At the rVV10 level, monoclinic Ta2Te2Se in C2/m shows a volume of 25.6 A^3/atom. At the SevenNet-0 (machine-learned potential) level, rhombohedral KO3I in R3m shows a highest Γ-point phonon frequency of the simulation cell of 781.0 cm-1.